Computed values

We ran DD-PBE0 on HSE06 geometries on Sn_{Hf}-Ti_{Hf} in monoclinic hafnium dioxide (charge +1, spin 1/2, about C1 symmetry, nucleus: Ti with 7 O at 1.89 to 2.24 Å, part of the defect, 2.06 Å from the atom with the most spin) (remark: transition-metal guests' couplings missed their lab check; the orbital term is left out, and may be large) and found that its ⁴⁷Ti anisotropic hyperfine coupling b (A∥ = a + 2b) is -0.27 MHz. We ran r²SCAN on Nb migration by the vacancy mechanism in TaB2 (P6/mmm) (on Ta's site, paired with a vacancy of Ta) (remark: not checked against measurements; the ideal crystal is unstable in this method; activation energies built on it missed their lab check) and found that its barrier to migration parallel to the (001) plane is 6.14 eV, its Em (3D), upper bound is 8.36 eV and its maximum saddle-point energy of the dopant-moving jumps, with the lowest dopant–vacancy pair as zero is 5.96 eV. When a vacuum-separated Hf0.5Zr0.5O2 (001) slab containing 6 cation layers and constructed from the monoclinic structure (space group P21/c) (Hf and Zr in alternate planes, 2×1 cell, bare, doped with 2 Gd for Hf and 1 O vacancy per 53 Å² cell, dopants in the outermost cation layer at the face with the lower vacuum level before doping) is calculated with r2SCAN+rVV10 (remark: not checked against measurements), the average change in bond vectors upon doping, cation layer 1 counted from the side whose vacuum level is higher before doping is 0.02 Å, the average change in bond vectors upon doping, cation layer 2 counted from the side whose vacuum level is higher before doping is 0.02 Å, the average change in bond vectors upon doping, cation layer 3 counted from the side whose vacuum level is higher before doping is 0.03 Å, the average change in bond vectors upon doping, cation layer 4 counted from the side whose vacuum level is higher before doping is 0.07 Å, the average change in bond vectors upon doping, cation layer 5 counted from the side whose vacuum level is higher before doping is 0.18 Å and the average change in bond vectors upon doping, cation layer 6 counted from the side whose vacuum level is higher before doping is 0.68 Å. We ran GGA-PBEsol on a single Co adatom on Cu(100) with 0.25 ML Ag substituted into the top layer (remark: not checked against measurements; the added element's arrangement is assumed) and found that its surface migration energy by the hopping mechanism, easiest direction is 0.783 eV and its exchange-mechanism migration barrier of the adatom at the surface is 0.456 eV. We ran HSE on a Si vacancy near the interface of a HfO2/SiO2 stack on Si(110) (2.8 Å into the Si from interface 1, the upper (110) face of Si against SiO2, at a site bonded to 4 Si) (remark: one site in one model; one charge is only metastable; includes a wider rearrangement of the stack; this method missed its lab check) and found that its ε(+1/0) − E_VBM, Si is -0.31 eV, its energy from the +1/0 defect level up to the conduction band minimum of silicon is 1.43 eV, its ε(+1/0) − E_VBM, a-SiO2 is 3.24 eV, its energy from the +1/0 transition level up to the amorphous SiO2 CBM is 4.24 eV, its ε(+1/0) − E_VBM, a-HfO2 is 2.55 eV and its energy from the +1/0 transition level up to the amorphous HfO2 CBM is 3.00 eV. We ran r²SCAN on As replacing Ga near the interface of Al2O3 on As-terminated GaAs(001) (2.5 Å into the GaAs from interface 2, the lower As-terminated (001) face of GaAs against Al2O3, at a site bonded to 4 As) (remark: one site in one model; one charge is only metastable; the same calculation in HSE06 missed its lab check) and found that its thermodynamic charge-state transition energy (+2/+1) from the valence band top of GaAs is -0.13 eV, its thermodynamic charge-state transition energy (+2/0) from the valence band top of GaAs is -0.10 eV and its thermodynamic charge-state transition energy (+1/0) from the valence band top of GaAs is -0.07 eV. We ran DD-PBE0 on HSE06 geometries on B_{N}-Mg_{B} in h-boron nitride (at the measured lattice, charge +2, spin 1/2, about Cs symmetry, nucleus: B with 3 N at 1.44 to 1.47 Å, 2.66 Å from the atom with the most spin, mean of 2 alike) and found that its ¹¹B Fermi contact term A_iso is 5.49 MHz, its dipolar hyperfine coupling T of ¹¹B (A∥ = a_iso + 2T) is 0.93 MHz, its nuclear quadrupole coupling constant of ¹¹B is 3.76 MHz and its local spin population from Voronoi analysis is 0.004 electrons. When F_{O}-In_{Sn} in cassiterite (stannic oxide) (charge +1, spin 1/2, about Cs symmetry, nucleus: Sn with 6 O at 2.00 to 2.17 Å, 2.17 Å from the atom with the most spin) is calculated with DD-PBE0 on HSE06 geometries, the local spin population from Voronoi analysis is -0.006 electrons. When gaseous La(NMe2)2(OH) (name: bis(dimethylamido)(hydroxo)lanthanum) is calculated with ωB97X-D3(BJ), the ZPE correction is 4.732 eV. We ran r²SCAN on Ta diffusion along the (11-21)[1-100] symmetric tilt grain boundary in hcp Ru (remark: this method missed its lab check) and found that its total activation energy for diffusion along [1-100] is 3.27 eV, its total activation energy for diffusion along [11-2-6] is 3.27 eV, its change in diffusion activation energy from bulk to boundary (direction of lowest activation energy) is -1.82 eV and its lowest grain-boundary diffusion activation energy relative to bulk, including the segregation energy is -2.16 eV. When the etch step (*N)2(*NH)Ti(NH2) + HF(g) → (*N)2(*NH)TiF + NH3(g) (HF replacing NH2; Ti in place of the reacting Si atom) on β-Si3N4(0001) with a mixed termination of 6.0 NH2 nm⁻² and 6.0 NH nm⁻² (1.50 nm² cell) is calculated with r2SCAN+rVV10 (remark: the saddle covers only a later part of the step; so low a frequency is only rough), the transition-state imaginary frequency ν‡ (lower limit) is 55 cm-1. We ran r²SCAN on Li_{i} in dimolybdenum nitride (I41/amd) (remark: not checked against measurements; the host's order may not be its lowest; the perfect host can distort, which makes this less sure; the ideal crystal is unstable in this method) and found that its Li defect formation energy (reference: elemental bulk Li) is 3.13 eV. We ran RPBE//rev-vdW-DF2 on Hf(NH3)Br4* dissociation into HfBr4* and NH3* on the Hf/N-terminated HfN(100) surface (remark: a stray imaginary mode, so a lower structure may lie near; no saddle was found on the path) and found that its energy of the highest point on the proposed path relative to the adsorbed reactant is 0.74 eV. When an As vacancy near the interface of pseudomorphic In0.5Ga0.5P on GaAs(001) (7.7 Å into the GaAs from interface 1, at a site bonded to 4 Ga) is calculated with HISS (remark: one site in one model; the same calculation in HSE06 missed its lab check), the disproportionation energy U_eff for 2 D^q → D^(q+1) + D^(q−1), q = +2 is -0.20 eV, the disproportionation energy U_eff for 2 D^q → D^(q+1) + D^(q−1), q = +1 is 0.93 eV and the disproportionation energy U_eff for 2 D^q → D^(q+1) + D^(q−1), q = 0 is -0.07 eV. We ran rev-vdW-DF2//r2SCAN+rVV10 on pyridine adsorbed on bare GaP(110) (coverage 0.80 per nm², intact) (remark: the same calculation in r2SCAN+rVV10 missed its lab check) and found that its adsorption energy, defined as E(adsorbate/surface) − E(surface) − E(free adsorbate) is -1.27 eV. When an In atom (bonded to 5 O at 2.04 to 2.17 Å) in amorphous In-Ga-Zn oxide (In:Ga:Zn = 5:1:6) (defect-free, quenched sample 6) is calculated with r²SCAN (remark: such values missed their lab check, which had only other elements; a learned potential made the glass), the QCC C_Q for In-115 is 43 MHz and the electric-field-gradient (EFG) asymmetry η is 0.67.